α-cristobalite SiO2(101) with 4.9 Q³ silanols/nm², surface O atom (bonded to Si, and to Hf of the adsorbate; 0.3 Å below the adsorbate-free surface's top heavy atom) beside the adsorbed product of the step O-Hf(NEtMe)3* + MeNH2 → O-Hf(NHMe)(NEtMe)2* + HNEtMe (earlier: Hf(NEtMe)4 binds at O-H and loses NEtMe as HNEtMe), adsorbed at a surface density of 0.61 × 10¹⁴ per cm²
functional: PBEsol ΔSCF on r2SCAN+rVV10 geometries
remark: its lab check passed, but had no case like this; the product may have lower forms
O 1s BE (vs. E_vac of the adsorbate-free surface, one-point calibration to experiment): 536.37 eV
O 1s binding energy shift relative to the substrate peak: -1.57 eV

clean α-Al2O3(0001) slab, surface O atom (bonded to 3 Al, and to Si of the adsorbate; 0.2 Å below the adsorbate-free surface's top heavy atom) beside reacted SiH2Cl2 (split into SiH2 (on O) and 2 × Cl (on Al)), adsorbed at a surface density of 0.73 × 10¹⁴ per cm²
functional: PBEsol ΔSCF on r2SCAN+rVV10 geometries
remark: its lab check passed, but had no case like this; other products may be lower
O 1s BE (vs. E_vac of the adsorbate-free surface, one-point calibration to experiment): 536.30 eV
O 1s binding energy shift relative to the substrate peak: 0.84 eV

fluorinated bixbyite Y2O3(111) slab with 3.1 bridge-site F atoms per nm² of surface, surface O atom (bonded to 3 Y; 0.5 Å below the surface's top heavy atom; one of 9 alike)
functional: HSE06 ΔSCF on r2SCAN+rVV10 geometries
remark: its lab check passed, but had no case like this
O 1s core-electron binding energy (CEBE) relative to vacuum after calibration to a single measured line: 533.45 eV
O 1s binding energy shift relative to the substrate peak: -0.47 eV

TiN(111), with a full layer of O in the places of the next N, and H on one O in three, surface O atom (bonded to 3 Ti, and to Hf of the adsorbate; 0.1 Å above the adsorbate-free surface's top heavy atom) beside intact adsorbed HfF4, coverage 1.08 per nm²
functional: r2SCAN ΔSCF on r2SCAN+rVV10 geometries
remark: its lab check passed, but had no case like this; an idealized termination
O 1s core-electron binding energy (CEBE) from EF on a scale anchored to one measured line: 530.87 eV

bare (111)-oriented iridium surface, O atom (bonded to C and Si; one of 2 alike) of intact adsorbed Si(OEt)4, adsorbed at a surface density of 0.98 × 10¹⁴ per cm²
functional: RPBE ΔSCF on r2SCAN+rVV10 geometries
remark: its lab check passed, but had no case like this
O 1s core-electron binding energy (CEBE) from EF on a scale anchored to one measured line: 532.15 eV

OH-terminated amorphous InGaZnO4 (6.9 OH nm⁻²), O atom (in C6H15O3Si; bonded to C and Si) of the adsorbed product of the step O-H* + Si(OEt)4 → O-Si(OEt)3* + EtOH, adsorbed at a surface density of 0.86 × 10¹⁴ per cm²
functional: r2SCAN ΔSCF on r2SCAN+rVV10 geometries
remark: its lab check passed, but had no case like this; one small patch, and a learned potential made the glass; the surface is metastable, as it has a lower form; the product may have lower forms
O 1s BE (vs. E_vac of the adsorbate-free surface, one-point calibration to experiment): 536.83 eV
O 1s binding energy shift relative to the substrate peak: 2.28 eV
O 1s CLS in the initial-state approximation, relative to the substrate peak: 0.48 eV
final-state (screening) contribution to the O 1s binding energy shift from the substrate line: 1.80 eV

clean (-111) face of HfO2 in the monoclinic phase, surface O atom (bonded to 2 Hf, and to C of the adsorbate; level with the adsorbate-free surface's top heavy atom) beside intact adsorbed Mo(CO)6, adsorbed at a surface density of 0.76 × 10¹⁴ per cm²
functional: r2SCAN ΔSCF on r2SCAN+rVV10 geometries
remark: its lab check passed, but had no case like this
O 1s BE (vs. E_vac of the adsorbate-free surface, one-point calibration to experiment): 536.63 eV
O 1s binding energy shift relative to the substrate peak: 1.15 eV
O 1s CLS in the initial-state approximation, relative to the substrate peak: 0.66 eV
final-state (screening) contribution to the O 1s binding energy shift from the substrate line: 0.49 eV

(111) facet of In2O3 in the bixbyite structure, hydroxylated to 3.4 bridging OH per nm², surface O atom (bonded to 2 In, and to Si of the adsorbate; level with the adsorbate-free surface's top heavy atom) beside the adsorbed product of the step O-H* + SiMe3(NMe2) → O-SiMe3* + HNMe2, adsorbed at a surface density of 0.56 × 10¹⁴ per cm²
functional: r2SCAN ΔSCF on r2SCAN+rVV10 geometries
remark: its lab check passed, but had no case like this; the product may have lower forms
O 1s BE (vs. E_vac of the adsorbate-free surface, one-point calibration to experiment): 534.56 eV
O 1s binding energy shift relative to the substrate peak: 0.69 eV
O 1s CLS in the initial-state approximation, relative to the substrate peak: 0.00 eV
final-state (screening) contribution to the O 1s binding energy shift from the substrate line: 0.69 eV

W(110)/m-HfO2(010)/W(110) MIM structure with 5.6 added oxygen atoms per nm², O atom (bonded to 3 Hf at 2.06 to 2.15 Å; 4.6 Å into the monoclinic HfO2(010) from the electrode's outer plane) in a stack
functional: LAK ΔSCF on r2SCAN geometries
remark: atoms' shifts narrowly missed their lab check; one small model of the interface; the oxide's binding energies are probably too high
BE(O 1s) from the Fermi level after calibration against a single measured line: 530.79 eV

(0001) face of ruthenium with 25% of its hcp hollows filled by oxygen in a 2×2 superstructure, O atom (bonded to C) of intact adsorbed CO2, adsorbed at a surface density of 0.99 × 10¹⁴ per cm²
functional: PBEsol ΔSCF on r2SCAN+rVV10 geometries
O 1s core-electron binding energy (CEBE) from EF on a scale anchored to one measured line: 533.95 eV

gaseous pivalic acid (tBuCOOH), O atom (bonded to C), isolated molecule
functional: RPBE ΔSCF on r2SCAN+rVV10 geometries
O 1s core-electron binding energy (CEBE) relative to vacuum after calibration to a single measured line: 537.73 eV
O 1s binding energy shift relative to O bonded to 2 H in gas-phase H2O: -2.17 eV

bare (110)-oriented molybdenum surface, O atom (in C4O4W; bonded to C and W) of the adsorbed product of the step W(CO)5* → W(CO)4* + CO* (earlier: W(CO)6 dissociates at its bond to CO), adsorbed at a surface density of 0.89 × 10¹⁴ per cm²
functional: r2SCAN ΔSCF on r2SCAN+rVV10 geometries
remark: its lab check passed, but had no case like this; the product may have lower forms
O 1s core-electron binding energy (CEBE) from EF on a scale anchored to one measured line: 531.05 eV

hydroxylated MgO(111), with 13.1 bridging OH per nm², O atom (in HMgO; bonded to H and Mg) of the adsorbed product of the step O-Mg(C5H5)* + H2O → O-Mg(OH)* + CpH (earlier: MgCp2 binds at O-H and loses Cp as CpH), coverage 1.09 per nm²
functional: r2SCAN ΔSCF on r2SCAN+rVV10 geometries
remark: its lab check passed, but had no case like this; the product may have lower forms
O 1s BE (vs. E_vac of the adsorbate-free surface, one-point calibration to experiment): 533.61 eV
O 1s binding energy shift relative to the substrate peak: 1.38 eV
O 1s CLS in the initial-state approximation, relative to the substrate peak: 0.37 eV
final-state (screening) contribution to the O 1s binding energy shift from the substrate line: 1.01 eV

bare (110)-oriented tungsten surface, O atom (in CO; bonded to C, and to 2 W of the surface) of the adsorbed product of the step Mo(CO)6 → Mo(CO)5* + CO*, adsorbed at a surface density of 0.88 × 10¹⁴ per cm²
functional: r2SCAN ΔSCF on r2SCAN+rVV10 geometries
remark: its lab check passed, but had no case like this; the product may have lower forms
O 1s core-electron binding energy (CEBE) from EF on a scale anchored to one measured line: 531.84 eV

Si0.5Ge0.5(100) with Si–OH and Ge–H on every dimer, alternating sides along the dimer row, O atom (in Cl2HMoO2; bonded to Mo, and to Si and Ge of the surface) of reacted MoO2Cl2 (split into Cl2MoO (on Ge and H) and O (on Ge and Si)), adsorbed at a surface density of 0.82 × 10¹⁴ per cm²
functional: PBEsol ΔSCF on r2SCAN+rVV10 geometries
remark: its lab check passed, but had no case like this; one random arrangement of the alloy; other products may be lower
O 1s BE (vs. E_vac of the adsorbate-free surface, one-point calibration to experiment): 535.80 eV

hydroxylated w-ZnO(0001) with a bridging OH coverage of 5.6 nm⁻², surface O atom (bonded to 2 H and Zn; donating an H bond to F, donating an H bond to O; 0.6 Å above the adsorbate-free surface's top heavy atom) beside reacted HF (split into F (on Zn) and H (on O)), adsorbed at a surface density of 0.92 × 10¹⁴ per cm²
functional: PBEsol ΔSCF on r2SCAN+rVV10 geometries
remark: its lab check passed, but had no case like this; the slab has an unscreened polarization field; the slab's own field lowers the top's lines by roughly 0.2 eV against the substrate's; other products may be lower
O 1s BE (vs. E_vac of the adsorbate-free surface, one-point calibration to experiment): 535.78 eV
O 1s binding energy shift relative to the substrate peak: 2.25 eV